Relaxed structures from a DFT study of In on Al's site near the interface of amorphous Al2O3 on amorphous InGaZnO4

They can include metastable forms and reference structures, such as a clean host or a free molecule. Learned potentials proposed many of the starting structures, and made any amorphous part.

A periodic cell (Al51Ga20In21O158Zn20), relaxed in HSE06:
270
Lattice="11 0 0 0 11 0 0 0 25.6374" pbc="T T T"
O 0.228 9.901 0.235
Ga 8.328 3.675 0.341
O 7.569 9.368 0.323
O 5.543 7.071 0.441
In 2.564 3.868 0.543
Zn 6.867 0.159 0.622
Zn 3.57 0.484 0.671
Ga 5.643 5.224 1.069
O 9.021 5.259 1.091
In 9.417 9.027 1.135
O 5.824 3.159 1.19
In 10.95 6.077 1.15
In 3.469 7.457 1.177
O 1.26 7.714 1.204
O 3.795 5.335 1.369
O 3.314 9.742 1.598
O 3.058 2.128 1.67
O 9.072 2.614 1.662
Zn 10.976 2.833 1.674
O 0.395 0.904 1.763
Zn 1.438 9.672 1.832
O 5.694 0.235 2.226
O 0.921 4.422 2.2
Ga 5.789 2.021 2.568
O 9.65 7.463 2.572
O 8.832 10.491 2.594
O 6.392 5.566 2.828
Zn 8.448 5.732 2.927
O 4.354 7.673 3.096
Ga 10.394 0.259 3.158
In 4.319 9.858 3.448
Ga 2.875 1.962 3.465
O 0.427 9.68 3.523
Zn 8.826 2.78 3.575
O 1.149 6.673 3.733
O 7.145 1.924 3.818
O 4.625 2.622 3.901
Zn 5.039 4.637 3.976
Ga 1.391 4.827 3.971
Ga 10.803 7.904 3.955
O 2.947 0.296 4.167
O 9.27 4.493 4.266
Zn 2.962 7.065 4.344
In 6.072 7.325 4.327
In 7.493 10.862 4.292
O 1.665 2.954 4.371
O 6.084 9.389 4.401
O 10.101 1.412 4.554
O 3.249 5.123 4.576
Zn 1.647 10.106 5.038
O 7.921 6.902 5.088
O 3.039 8.794 5.156
Ga 5.734 2.355 5.521
O 6.208 4.158 5.517
Zn 0.128 2.871 5.663
O 10.689 8.052 5.745
O 8.817 10.068 5.698
O 0.858 4.841 5.873
In 8.259 4.991 5.972
O 6.672 0.889 6.051
O 5.07 6.799 6.125
In 2.792 3.974 6.356
O 4.15 2.274 6.577
Zn 0.326 6.479 6.719
In 8.749 8.197 6.686
O 0.899 10.693 6.744
In 9.839 0.482 6.751
In 3.936 8.278 6.969
Zn 2.765 0.875 7.096
O 9.743 2.568 7.096
O 1.502 2.486 7.186
O 4.218 10.363 7.338
Zn 5.636 5.362 7.39
O 9.443 6.225 7.38
O 1.813 7.618 7.601
O 7.427 4.422 7.802
O 7.054 8.785 7.833
In 6.439 10.807 7.773
Ga 0.865 9.214 7.874
O 3.983 4.463 7.989
O 8.469 0.403 8.398
In 8.072 2.554 8.537
Ga 4.394 2.693 8.537
O 10.162 8.881 8.477
O 6.065 1.889 8.662
In 0.252 3.03 8.792
Zn 8.555 5.513 9.017
O 3.334 1.144 9.104
O 4.224 8.305 9.075
Ga 3.9 10.196 9.221
O 5.908 6.085 9.287
O 1.979 9.724 9.332
O 10.957 1.067 9.452
O 9.457 3.818 9.64
Zn 2.248 7.572 9.581
In 6.311 8.118 9.658
O 5.684 10.399 9.875
O 1.648 3.91 10.017
Zn 1.657 0.497 10.058
Ga 9.979 7.932 10.073
O 8.318 7.072 10.212
In 9.38 0.199 10.415
O 4.497 3.414 10.371
Ga 4.683 5.276 10.366
O 0.47 6.945 10.407
Zn 6.035 1.339 10.57
O 7.966 1.707 10.675
O 3.193 6.4 10.776
Ga 2.841 3.017 11.18
O 9.74 9.368 11.272
In 1.198 5.349 11.608
O 2.142 1.402 11.655
In 9.161 3.042 11.706
O 3.388 9.36 11.835
O 5.408 5.926 12.029
Zn 7.493 6.348 11.964
Ga 4.207 7.511 11.981
O 5.895 8.459 11.974
O 5.205 1.228 12.273
O 10.943 3.724 12.284
Zn 5.021 10.326 12.349
O 8.079 4.622 12.432
O 10.089 1.04 12.525
O 2.82 4.231 12.529
Ga 0.897 1.254 12.976
Ga 9.794 8.915 13.069
O 8.287 7.779 13.219
Ga 2.277 9.135 13.313
Zn 4.343 4.874 13.43
O 0.536 8.287 13.414
O 3.237 7.376 13.51
O 0.618 5.631 13.649
Ga 5.945 2.033 13.703
O 7.804 2.21 13.772
Ga 6.678 8.46 13.781
O 1.481 10.758 13.885
O 5.871 3.834 14.023
Al 0.058 4.026 14.079
Al 7.729 4.097 14.073
O 6.263 10.215 14.065
O 0.886 2.464 14.307
O 9.486 9.982 14.524
In 9.298 1.089 14.75
Al 0.646 7.002 14.651
O 9.416 3.87 14.832
O 7.435 5.611 15.044
O 3.069 9.255 15.097
O 5.721 7.629 15.216
O 4.109 5.712 15.325
Al 3.627 7.532 15.312
O 5.335 1.468 15.391
O 10.178 7.272 15.572
Al 1.898 10.458 15.636
Al 6.199 10.948 15.673
O 3.058 3.398 15.79
Al 5.803 5.722 15.83
O 1.963 6.793 15.762
Al 1.371 2.523 16.05
O 0.666 4.27 16.016
Al 2.443 5.047 16.047
Al 8.622 6.518 16.041
Al 9.797 9.013 15.988
O 7.844 0.322 16.215
O 2.216 1.014 16.294
O 8.17 8.283 16.339
O 10.48 1.893 16.409
Al 4.582 2.776 16.408
O 0.408 9.707 16.374
Al 9.775 3.58 16.644
O 5.719 4.131 16.777
O 5.521 9.773 16.776
Al 6.493 8.24 16.928
O 8.05 2.833 17.218
O 8.911 5.168 17.176
O 3.949 7.701 17.239
O 6.644 6.419 17.356
Al 7.265 4.351 17.604
O 2.687 10.19 17.677
Al 7.902 1.176 17.767
O 2.496 5.211 17.816
Al 4.156 9.351 17.798
O 4.271 1.953 17.924
O 1.505 2.605 18.029
Al 2.606 1.08 18.137
Al 0.945 9.622 18.089
Al 2.689 6.899 18.23
O 10.3 3.538 18.463
O 1.353 7.977 18.519
O 6.478 0.558 18.62
Al 1.115 4.333 18.602
O 10.196 9.138 18.631
Al 10.881 1.832 18.682
O 6.715 8.513 18.706
O 0.852 0.25 18.836
O 9.319 0.863 18.768
O 0.092 5.786 18.808
Al 7.207 6.809 19.141
Al 9.45 5.084 19.183
O 7.464 4.777 19.305
O 8.94 6.865 19.321
Al 10.692 7.464 19.262
Al 5.111 1.539 19.465
O 4.532 9.404 19.567
Al 9.487 10.361 19.687
O 3.474 6.755 19.81
Al 6.37 10.013 19.767
O 3.303 0.922 19.884
O 1.794 4.301 20.315
O 5.964 6.42 20.35
O 6.042 2.801 20.418
O 0.469 1.972 20.453
O 7.984 10.2 20.493
Al 4.841 7.813 20.588
Al 0.991 0.259 20.731
Al 6.157 4.628 20.746
O 2.04 9.791 20.83
O 5.541 0.383 20.858
O 9.805 4.724 20.899
Al 2.959 5.492 20.913
Al 3.739 10.497 20.93
O 0.152 7.453 20.982
O 10.443 10.45 21.12
O 4.362 4.54 21.409
O 6.169 8.821 21.401
Al 1.342 3.038 21.495
Al 1.662 8.207 21.733
Al 6.568 1.713 21.835
Al 0.09 5.773 21.803
O 3.601 8.249 21.843
O 1.907 6.279 22.134
Al 7.562 9.636 22.109
O 8.288 2.32 22.242
O 7.258 4.82 22.243
Al 8.936 4.15 22.339
O 1.06 0.55 22.532
O 2.746 2.621 22.56
O 0.393 3.975 22.637
O 3.852 10.963 22.734
Al 10.636 10.28 22.883
O 6.944 0.123 22.975
Al 4.213 3.674 23.004
O 9.013 9.068 22.977
O 5.647 2.574 23.133
O 9.801 5.951 23.063
Al 2.525 0.982 23.322
O 0.762 8.872 23.269
O 4.933 5.636 23.588
In 4.108 7.475 23.625
Al 6.66 5.548 23.732
Al 9.225 7.449 23.731
Al 5.323 10.736 23.686
Al 8.703 1.709 23.865
O 7.499 7.081 24.134
O 10.01 0.526 24.167
O 9.316 3.513 24.211
O 5.45 9.057 24.205
Al 0.099 3.898 24.343
O 4.03 3.366 24.776
O 2.685 7.949 24.911
O 2.151 0.543 24.962
Al 5.7 2.573 25.022
Al 0.941 8.381 25.032
O 5.186 0.746 25.15
O 7.509 1.88 25.189
O 6.779 4.53 25.181
O 1.015 5.093 25.226
O 10.195 7.651 25.216
Al 6.57 8.168 25.211
O 0.554 2.546 25.375
Al 0.446 0.723 25.506

A periodic cell (Al51Ga20In21O158Zn20, charge -1, net moment 1 μB), relaxed in HSE06:
270
Lattice="11 0 0 0 11 0 0 0 25.6374" pbc="T T T"
O 0.238 9.899 0.195
Ga 8.337 3.696 0.327
O 7.557 9.362 0.284
O 5.533 7.06 0.42
In 2.554 3.866 0.527
Zn 6.927 0.171 0.663
Zn 3.554 0.502 0.672
Ga 5.63 5.217 1.055
O 9.003 5.281 1.093
In 9.411 9.029 1.085
O 5.788 3.156 1.165
In 10.941 6.083 1.174
In 3.457 7.454 1.165
O 1.254 7.722 1.195
O 3.783 5.332 1.342
O 9.09 2.629 1.629
O 3.307 9.769 1.599
O 0.39 0.903 1.72
O 3.04 2.136 1.675
Zn 10.993 2.837 1.658
Zn 1.424 9.682 1.82
O 0.924 4.429 2.193
O 5.777 0.24 2.304
O 8.78 10.553 2.454
Ga 5.775 2.056 2.569
O 9.621 7.496 2.552
O 6.362 5.556 2.806
Zn 8.421 5.778 2.94
Ga 10.341 0.267 3.085
O 4.288 7.664 3.084
Ga 2.834 1.985 3.473
Zn 8.834 2.833 3.539
O 0.38 9.703 3.496
In 4.247 9.851 3.479
O 1.08 6.684 3.72
O 7.148 2.013 3.793
O 4.59 2.64 3.891
Zn 4.997 4.653 3.964
Ga 1.355 4.843 3.979
Ga 10.751 7.938 3.953
In 7.364 10.882 4.133
O 2.894 0.317 4.167
O 9.3 4.53 4.255
Zn 2.894 7.077 4.332
In 6.008 7.306 4.314
O 1.622 2.98 4.376
O 6.011 9.361 4.407
O 10.101 1.442 4.471
O 3.215 5.144 4.577
O 7.885 6.875 5.013
Zn 1.582 10.143 5.045
O 2.965 8.809 5.138
Ga 5.686 2.396 5.513
O 6.174 4.192 5.508
O 8.744 10.054 5.484
Zn 0.121 2.956 5.688
O 10.63 8.099 5.746
O 6.544 0.858 5.93
O 0.857 4.905 5.898
In 8.255 4.984 5.961
O 5.023 6.827 6.132
In 2.781 4.045 6.407
In 9.76 0.531 6.472
O 4.124 2.328 6.6
In 8.646 8.22 6.566
Zn 0.276 6.536 6.741
O 0.817 10.741 6.737
O 9.711 2.604 7.022
In 3.861 8.301 6.958
Zn 2.723 0.936 7.118
O 1.483 2.537 7.203
O 4.136 10.399 7.319
Zn 5.633 5.4 7.386
O 9.388 6.301 7.377
O 1.728 7.698 7.628
In 6.351 10.819 7.674
O 7.409 4.434 7.787
O 7.04 8.816 7.799
Ga 0.812 9.312 7.928
O 3.993 4.503 8.03
O 8.424 0.422 8.133
In 8.076 2.554 8.49
O 6.072 1.883 8.65
Ga 4.409 2.718 8.564
O 10.123 9.061 8.657
In 0.238 3.032 8.822
Zn 8.537 5.515 9.011
O 3.318 1.184 9.139
O 4.189 8.339 9.057
Ga 3.872 10.237 9.214
O 5.919 6.124 9.282
O 1.96 9.783 9.369
O 10.938 1.129 9.614
O 9.419 3.791 9.624
Zn 2.252 7.622 9.593
In 6.3 8.153 9.644
O 5.681 10.394 9.817
O 1.69 3.9 10.009
In 9.349 10.905 9.958
Zn 1.644 0.524 10.163
O 8.328 7.054 10.238
Ga 9.985 7.903 10.151
O 4.538 3.436 10.383
Ga 4.698 5.298 10.358
O 0.497 6.944 10.417
Zn 6.129 1.254 10.557
O 8.078 1.485 10.592
O 3.214 6.432 10.777
Ga 2.882 3.015 11.178
O 9.76 9.373 11.316
In 1.248 5.352 11.588
O 2.182 1.425 11.743
In 9.188 2.849 11.683
O 3.378 9.378 11.872
O 5.44 5.943 12.027
Zn 7.533 6.261 11.961
Ga 4.222 7.53 11.991
O 5.885 8.496 11.979
O 10.925 3.756 12.175
O 5.257 1.23 12.256
O 8.114 4.507 12.398
Zn 5.012 10.34 12.395
O 2.857 4.255 12.507
O 10.149 1.172 12.829
Ga 0.972 1.309 13.107
Ga 9.795 8.908 13.095
O 8.298 7.736 13.219
Zn 4.364 4.899 13.426
O 0.554 8.275 13.444
Ga 2.28 9.139 13.351
O 3.261 7.368 13.526
Ga 5.943 2.046 13.71
O 0.665 5.592 13.685
O 7.79 2.199 13.837
Ga 6.693 8.444 13.761
Al 0.011 4.006 13.921
O 5.877 3.848 14.026
O 1.513 10.773 13.955
Al 7.762 4.062 14.064
O 6.277 10.2 14.076
O 1.031 2.642 14.342
O 9.48 9.93 14.566
Al 0.675 6.978 14.668
In 9.309 1.057 14.792
O 9.481 3.897 14.835
O 7.466 5.581 15.038
O 3.094 9.244 15.122
O 5.748 7.614 15.215
O 4.136 5.706 15.344
Al 3.662 7.523 15.323
O 5.333 1.453 15.395
O 10.208 7.237 15.591
Al 1.934 10.448 15.695
Al 6.218 10.941 15.674
Al 5.834 5.687 15.824
O 1.991 6.782 15.784
O 3.083 3.407 15.856
Al 8.649 6.487 16.041
Al 9.823 8.974 16.018
Al 1.392 2.546 16.107
Al 2.494 5.055 16.105
O 7.856 0.296 16.24
O 2.232 1.023 16.319
O 10.525 1.894 16.391
Al 4.601 2.756 16.432
O 0.706 4.279 16.359
O 8.198 8.24 16.368
O 0.43 9.686 16.401
Al 9.838 3.582 16.659
O 5.748 4.101 16.781
O 5.547 9.765 16.78
Al 6.509 8.217 16.924
O 8.079 2.805 17.21
O 8.92 5.145 17.187
O 3.98 7.706 17.252
O 6.648 6.396 17.357
Al 7.292 4.316 17.605
O 2.701 10.18 17.679
Al 7.922 1.161 17.781
Al 4.184 9.355 17.802
O 4.293 1.926 17.944
O 2.591 5.23 17.869
O 1.528 2.565 18.102
Al 0.956 9.606 18.115
Al 2.622 1.069 18.166
Al 2.728 6.917 18.254
O 10.284 3.503 18.504
Al 1.101 4.349 18.46
O 1.371 7.966 18.541
O 6.499 0.542 18.636
O 10.201 9.113 18.637
Al 10.904 1.827 18.74
O 6.729 8.495 18.706
O 9.343 0.845 18.776
O 0.078 5.782 18.771
O 0.862 0.225 18.869
Al 7.214 6.787 19.135
Al 9.46 5.059 19.193
O 7.468 4.748 19.307
O 8.942 6.841 19.348
Al 10.695 7.44 19.263
Al 5.124 1.51 19.483
O 4.555 9.397 19.57
Al 9.504 10.343 19.693
O 3.495 6.78 19.838
Al 6.392 9.994 19.771
O 3.324 0.89 19.905
O 1.758 4.334 20.282
O 5.974 6.401 20.348
O 6.048 2.779 20.425
O 0.471 1.944 20.503
O 8.001 10.195 20.502
Al 4.867 7.806 20.595
Al 6.158 4.608 20.733
Al 1.002 0.234 20.758
O 2.047 9.767 20.829
O 5.563 0.358 20.873
O 9.814 4.701 20.909
Al 2.961 5.479 20.883
O 0.173 7.416 20.978
Al 3.754 10.457 20.956
O 10.454 10.421 21.13
O 4.359 4.518 21.383
O 6.2 8.799 21.396
Al 1.359 3.066 21.461
Al 1.677 8.188 21.728
Al 6.571 1.692 21.841
Al 0.116 5.746 21.801
O 3.634 8.292 21.847
O 1.955 6.287 22.139
Al 7.573 9.63 22.117
O 8.286 2.308 22.239
O 7.253 4.807 22.236
Al 8.924 4.142 22.335
O 2.751 2.607 22.525
O 1.073 0.495 22.557
O 0.448 4 22.636
O 3.868 10.967 22.749
Al 10.644 10.255 22.893
O 6.952 0.109 22.993
Al 4.213 3.66 22.986
O 9.022 9.056 22.982
O 5.645 2.556 23.133
O 9.812 5.937 23.057
Al 2.534 0.984 23.316
O 0.764 8.836 23.259
O 4.926 5.612 23.567
In 4.091 7.448 23.612
Al 6.653 5.538 23.721
Al 9.227 7.431 23.722
Al 5.33 10.726 23.713
Al 8.702 1.705 23.864
O 7.496 7.069 24.115
O 10.008 0.524 24.159
O 9.323 3.516 24.188
O 5.437 9.036 24.188
Al 0.103 3.921 24.331
O 4.014 3.343 24.756
O 2.686 7.947 24.904
O 2.16 0.563 24.958
Al 5.693 2.556 25.018
Al 0.94 8.365 25.024
O 5.2 0.73 25.184
O 7.512 1.885 25.185
O 6.779 4.526 25.17
O 1.002 5.114 25.23
O 10.194 7.64 25.204
Al 6.56 8.156 25.192
O 0.562 2.559 25.348
Al 0.449 0.729 25.479
